Simulation summary

formula & symmetry & system & functional & remark & result \\
\hline
Y6NiGa3Ge2 & P2_1/m & - & r²SCAN & - & average volume per atom 23.0 Å^3/atom \\
Ag2ZnSiSe4 & I222 & - & r²SCAN+rVV10 & - & shear modulus 18 GPa; elastic modulus (E) 46 GPa \\
AgSbSeS & Pnma & - & r²SCAN+D4 & - & bulk modulus B0 36 GPa \\
CsKLi4Se2S (001) & P4/nmm & - & r²SCAN & - & CBM depth below vacuum (semi-local functional) -0.64 eV; ionization potential (semilocal DFT) 1.81 eV \\
Ga(OH)2F & P2_12_12_1 & - & vdW-DF3-opt2 & - & average volume per atom 8.2 Å^3/atom \\
BaGd7Sc7HfO16 (100) & Cm & - & r²SCAN & may be polar & surface energy 0.78 J m-2 \\
CaAu2Te2 & P-3m1 & - & r²SCAN+rVV10 & - & formation energy per atom -0.67 eV atom⁻¹ \\
Mn3Co2As5 & P6_3/mmc & - & r²SCAN & - & density 6.85 g/cm3; E_hull (compound itself excluded from the hull) 5 meV per atom; cohesive energy 3.71 eV atom⁻¹; N(EF) 0.28 per eV per atom \\
Ba3BiO5 & P2_1 & - & HSE & - & calculated minimum vertical gap between the valence and conduction bands 2.00 eV; calculated energy gap including spin-orbit interaction 1.22 eV \\
Fe3CoB8 & Pm & (210) surface & r²SCAN & - & surface energy 2.20 J m-2 \\
Mg5PdCd4Si10P20 & I-4 & - & r²SCAN & - & density 3.16 g/cm3; E_hull (compound itself excluded from the hull) 25 meV per atom; cohesive energy 3.68 eV atom⁻¹ \\
Si2Se3 & R-3 & - & optB86b-vdW & - & exfoliation energy normalised by in-plane area 18.4 meV/Å² \\